Calculated properties

* bismuth copper sulfide BiCuS2 (Pm): DFT-r2SCAN Bi 6s electron count per atom (filled states) 1.9, occupied Bi 6s band center relative to the valence band maximum -11.00 eV, Bi 6p electron count per atom (filled states) 2.3, Cu 3d electron count per atom (filled states) 9.7, occupied Cu 3d band center relative to the valence band maximum -1.97 eV, S 3p electron count per atom (filled states) 4.7
* Ba7AsS5 (Cmcm): r2SCAN+rVV10 Ba 5p electron count per atom (filled states) 6.0, Ba 5p-band center vs. E_F (occupied states) -14.21 eV, As 4s electron count per atom (filled states) 1.8, As 4s-band center vs. E_F (occupied states) -9.70 eV, As 4p electron count per atom (filled states) 4.9, As 4p-band center vs. E_F (occupied states) -1.74 eV
* Zr3NbTe8 (R-3m): r2SCAN+rVV10 Zr 4d electron count per atom (filled states) 2.9, Nb 4d electron count per atom (filled states) 4.2, Nb 4d-band center vs. E_F (occupied states) -2.69 eV, Te 5s electron count per atom (filled states) 1.8, Te 5s-band center vs. E_F (occupied states) -11.18 eV, Te 5p electron count per atom (filled states) 4.3
* silver gold tin selenide Ag2AuSnSe4 (I-42m): r2SCAN+rVV10 Ag 4d electron count per atom (filled states) 9.8, Ag 4d-band center vs. E_F (occupied states) -3.67 eV, Au 5d electron count per atom (filled states) 9.6, Au 5d-band center vs. E_F (occupied states) -3.48 eV, Sn 5s electron count per atom (filled states) 1.3, Sn 5s-band center vs. E_F (occupied states) -8.13 eV
* AlTbTeO6 (P312): DFT-r2SCAN Tb 5d electron count per atom (filled states) 1.1, occupied Tb 5d band center relative to the valence band maximum -2.68 eV, Al 3p electron count per atom (filled states) 0.6, occupied Al 3p band center relative to the valence band maximum -3.38 eV, Te 5s electron count per atom (filled states) 0.7, occupied Te 5s band center relative to the valence band maximum -8.82 eV
* In2Sn5Bi2 (C2/m): r2SCAN+rVV10 Sn 5p electron count per atom (filled states) 2.3, Sn 5p-band center vs. E_F (occupied states) -3.22 eV, Bi 6s electron count per atom (filled states) 1.9, Bi 6s-band center vs. E_F (occupied states) -10.82 eV, Bi 6p electron count per atom (filled states) 3.0, Bi 6p-band center vs. E_F (occupied states) -2.87 eV
* cerium rhodium germanide CeRhGe (Pnma): DFT-r2SCAN Ge 4s electron count per atom (filled states) 1.3, Ge 4s-band center vs. E_F (occupied states) -9.11 eV, Ge 4p electron count per atom (filled states) 2.7, Ge 4p-band center vs. E_F (occupied states) -3.12 eV
* BaFe2Nb2P6O24 (R3): r2SCAN+U Ba 5p electron count per atom (filled states) 5.9, occupied Ba 5p band center relative to the valence band maximum -10.56 eV, Fe 3d electron count per atom (filled states) 5.6, occupied Fe 3d band center relative to the valence band maximum -5.53 eV, Nb 4d electron count per atom (filled states) 2.5, occupied Nb 4d band center relative to the valence band maximum -4.85 eV
* MgPd2Zn intermetallic (P4/mmm): DFT-r2SCAN Pd 4d electron count per atom (filled states) 9.6, Pd 4d-band center vs. E_F (occupied states) -3.34 eV, Zn 3d electron count per atom (filled states) 10, Zn 3d-band center vs. E_F (occupied states) -7.47 eV
* lanthanum beryllium arsenide LaBe3As3 (Pnma): DFT-r2SCAN La 5d electron count per atom (filled states) 1.8, La 4f electron count per atom (filled states) 0.2, La 4f-band center vs. E_F (occupied states) -1.97 eV, As 4s electron count per atom (filled states) 1.3, As 4s-band center vs. E_F (occupied states) -11.09 eV, As 4p electron count per atom (filled states) 3.6
* Ti6VSn intermetallic (Amm2): DFT-r2SCAN Ti 3d electron count per atom (filled states) 2.9, Ti 3d-band center vs. E_F (occupied states) -1.37 eV, V 3d electron count per atom (filled states) 3.8, V 3d-band center vs. E_F (occupied states) -1.40 eV, Sn 5s electron count per atom (filled states) 1.4, Sn 5s-band center vs. E_F (occupied states) -8.41 eV
* Ba4Cu3Zn intermetallic (Pmm2): DFT-r2SCAN Ba 5p electron count per atom (filled states) 6.0, Ba 5p-band center vs. E_F (occupied states) -14.38 eV, Cu 3d electron count per atom (filled states) 9.9, Cu 3d-band center vs. E_F (occupied states) -2.94 eV, Zn 3d electron count per atom (filled states) 10, Zn 3d-band center vs. E_F (occupied states) -7.43 eV